First-principles data

tetragonal Ba<sub>2</sub>YTaO<sub>6</sub> (P4/mmm, no. 123) was studied in MACE-MPA-0 (machine-learned potential), where its elastic modulus C<sub>44</sub> equals 54.55 GPa, its Poisson's ratio (Hill) equals 0.266, its polycrystalline longitudinal elastic wave velocity v<sub>l</sub> equals 5.716 km s⁻¹, its shear sound speed (polycrystalline) equals 3.227 km s⁻¹ and its Debye temperature derived from elastic moduli equals 426.0 K. rhombohedral CdAlSbS (R3m, no. 160) was studied in PET-OMat-S (machine-learned potential), where its V/N equals 28 A^3/atom.